Compound & Case & Functional & Remark & Shift in the O K-edge absorption threshold with respect to the same atom without the defect [eV] & O K-edge absorption centroid shift relative to the same atom without the defect [eV] \\
\hline
amorphous In-Ga-Zn oxide (In:Ga:Zn = 1:1:2) & O atom (neighbours Ga at 1.86 Å (which has 4 O), Zn at 2.09 Å (3 O), In at 2.12 Å (6 O), Zn at 2.13 Å (4 O); 3.5 Å from the defect) at an O vacancy (charge 0; the missing O was bonded to 3 In and 1 Zn; nearest metals In at 1.8 Å, Zn at 1.8 Å, In at 2.2 Å, In at 2.9 Å and Zn at 3.7 Å) & r2SCAN with a full core hole & such values missed their lab check; a learned potential made the glass & 0.08 & 0.03 \\
indium zinc oxide (amorphous, 1 In per 1 Zn) & O atom (neighbours Zn at 1.94 Å (which has 4 O), In at 2.09 Å (5 O), In at 2.24 Å (6 O), Zn at 2.27 Å (4 O); 1.68 Å from the defect) at an O vacancy (charge +2; the missing O was bonded to 1 In and 3 Zn; nearest metals Zn at 1.9 Å, In at 2.1 Å, Zn at 2.2 Å, Zn at 3.1 Å and Zn at 3.2 Å) & r2SCAN with a full core hole & such values missed their lab check; a learned potential made the glass & -0.52 & -0.01 \\
amorphous InGaZnO4 of low density (5.53 g/cm³) & O atom (neighbours Ga at 1.82 Å (which has 4 O), Ga at 1.89 Å (3 O), In at 2.06 Å (5 O); 3.01 Å from the defect) at an O vacancy (charge 0; the missing O was bonded to 2 In, 1 Ga and 1 Zn; nearest metals Ga at 1.4 Å, Zn at 1.6 Å, In at 2.5 Å, In at 2.9 Å and Ga at 3.1 Å) & LAK with a full core hole on r2SCAN geometries & such values missed their lab check; a learned potential made the glass & -0.65 & 0.01 \\
amorphous In-Ga oxide (In:Ga = 3:1) & O atom (neighbours Ga at 1.91 Å (which has 5 O), In at 2.09 Å (5 O), In at 2.35 Å (6 O), In at 2.40 Å (6 O); 2.88 Å from the defect) at an O vacancy (charge +2; the missing O was bonded to 2 In and 1 Ga; nearest metals In at 2.1 Å, Ga at 2.4 Å, In at 2.8 Å, In at 3.1 Å and In at 3.5 Å) & LAK with a full core hole on r2SCAN geometries & such values missed their lab check; a learned potential made the glass; includes a lasting rearrangement of the glass & 0.05 & -0.44 \\
amorphous 1:1:4 indium-gallium-zinc oxide & O atom (of a hydroxyl; neighbours Zn at 2.00 Å (which has 4 O), Zn at 2.03 Å (4 O), Zn at 2.08 Å (6 O); H at 1.002 Å; 1.0 Å from the defect) at interstitial H (charge +1; as a hydroxyl; nearest metals Zn at 2.4 Å, Zn at 2.4 Å, Zn at 2.5 Å, Zn at 2.7 Å and Zn at 2.8 Å) & LAK with a full core hole on r2SCAN geometries & such values missed their lab check; a learned potential made the glass & 1.74 & 1.24 \\
amorphous 4:1:1 indium-gallium-zinc oxide & O atom (of a hydroxyl; neighbours In at 2.12 Å (which has 5 O), In at 2.21 Å (6 O), Zn at 2.36 Å (5 O); H at 0.984 Å; 0.98 Å from the defect) at interstitial H (charge +1; as a hydroxyl; nearest metals Ga at 2.5 Å, In at 2.5 Å, In at 2.5 Å, Zn at 2.7 Å and In at 3.3 Å) & LAK with a full core hole on r2SCAN geometries & such values missed their lab check; a learned potential made the glass & 2.06 & 0.99 \\
amorphous 1:2:1 indium-gallium-zinc oxide & O atom (of a hydroxyl; neighbours Ga at 2.03 Å (which has 5 O), Ga at 2.05 Å (5 O), Zn at 2.22 Å (5 O); H at 0.981 Å; 0.98 Å from the defect) at interstitial H (charge +1; as a hydroxyl; nearest metals Ga at 2.4 Å, Ga at 2.4 Å, Zn at 2.4 Å, Ga at 2.7 Å and Zn at 2.9 Å) & r2SCAN with a full core hole & such values missed their lab check; a learned potential made the glass & 1.84 & 0.47 \\
amorphous 2:1:2 indium-gallium-zinc oxide & O atom (neighbours Zn at 1.90 Å (which has 4 O), Zn at 2.05 Å (4 O), In at 2.14 Å (6 O); 2.98 Å from the defect) at an O vacancy (charge +2; the missing O was bonded to 1 In, 1 Ga and 1 Zn; nearest metals Zn at 2.3 Å, Ga at 2.7 Å, In at 3.0 Å, In at 3.1 Å and Ga at 3.4 Å) & r2SCAN with a full core hole & such values missed their lab check; a learned potential made the glass & 0.00 & 0.05 \\
amorphous 2:1:1 indium-gallium-zinc oxide & O atom (neighbours Ga at 1.83 Å (which has 4 O), Zn at 1.94 Å (4 O), In at 2.10 Å (5 O); 3.05 Å from the defect) at an O vacancy (charge +2; the missing O was bonded to 1 In, 2 Ga and 1 Zn; nearest metals Ga at 2.1 Å, Ga at 2.2 Å, In at 2.7 Å, Ga at 3.0 Å and Zn at 3.1 Å) & r2SCAN with half a core hole & such values missed their lab check; a learned potential made the glass; includes a lasting rearrangement of the glass & -0.13 & 0.03 \\
indium zinc oxide (amorphous, 1 In per 3 Zn) & O atom (neighbours Zn at 1.89 Å (which has 4 O), Zn at 1.98 Å (5 O), In at 2.13 Å (6 O), In at 2.22 Å (4 O); 3.19 Å from the defect) at an O vacancy (charge 0; the missing O was bonded to 2 In and 2 Zn; nearest metals Zn at 1.5 Å, In at 1.9 Å, In at 2.4 Å, Zn at 2.6 Å and Zn at 3.0 Å) & r2SCAN with half a core hole & such values missed their lab check; a learned potential made the glass; it may ionize in a larger cell; includes a lasting rearrangement of the glass & -0.43 & 0.00 \\
In$_2$O$_3$ in the amorphous state & O atom (neighbours In at 2.10 Å (which has 5 O), In at 2.17 Å (5 O), In at 2.27 Å (5 O), In at 2.39 Å (6 O); 2.72 Å from the defect) at an O vacancy (charge 0; the missing O was bonded to 4 In; nearest metals In at 2.0 Å, In at 2.0 Å, In at 2.4 Å, In at 2.7 Å and In at 4.0 Å) & r2SCAN with a full core hole & such values missed their lab check; a learned potential made the glass; it may ionize in a larger cell & -0.16 & -0.25 \\
amorphous 1:3:2 indium-gallium-zinc oxide & O atom (neighbours Ga at 1.90 Å (which has 4 O), Ga at 2.04 Å (5 O), Zn at 2.05 Å (4 O); 2.38 Å from the defect) at an O vacancy (charge +2; the missing O was bonded to 2 In, 1 Ga and 1 Zn; nearest metals In at 2.1 Å, Ga at 2.2 Å, Zn at 2.5 Å, Zn at 3.6 Å and In at 3.6 Å) & r2SCAN with half a core hole & such values missed their lab check; a learned potential made the glass & -0.32 & -0.78 \\
amorphous 4:2:3 indium-gallium-zinc oxide & O atom (neighbours Ga at 1.90 Å (which has 4 O), Ga at 1.99 Å (4 O), In at 2.19 Å (5 O), In at 2.54 Å (5 O); 2.11 Å from the defect) at an O vacancy (charge +2; the missing O was bonded to 3 In; nearest metals In at 2.3 Å, In at 2.4 Å, In at 2.7 Å, Ga at 3.0 Å and Zn at 3.1 Å) & LAK with a full core hole on r2SCAN geometries & such values missed their lab check; a learned potential made the glass; includes a lasting rearrangement of the glass & -0.80 & -0.09 \\
amorphous 10:1:1 indium-gallium-zinc oxide & O atom (neighbours In at 2.08 Å (which has 6 O), In at 2.18 Å (6 O), In at 2.26 Å (6 O), In at 2.63 Å (5 O); 2.6 Å from the defect) at an O vacancy (charge 0; the missing O was bonded to 2 In and 1 Zn; nearest metals In at 1.7 Å, In at 1.9 Å, Zn at 2.1 Å, In at 3.4 Å and In at 3.5 Å) & r2SCAN with a full core hole & such values missed their lab check; a learned potential made the glass; it may ionize in a larger cell & -0.18 & -0.09 \\
amorphous 3:1:2 indium-gallium-zinc oxide & O atom (of a hydroxyl; neighbours Zn at 1.94 Å (which has 4 O), In at 2.13 Å (6 O), In at 2.31 Å (5 O); H at 1.046 Å; 1.05 Å from the defect) at interstitial H (charge +1; as a hydroxyl; nearest metals Zn at 2.3 Å, Zn at 2.4 Å, In at 2.6 Å, In at 2.6 Å and In at 2.8 Å) & LAK with a full core hole on r2SCAN geometries & such values missed their lab check; a learned potential made the glass & 2.11 & 1.21 \\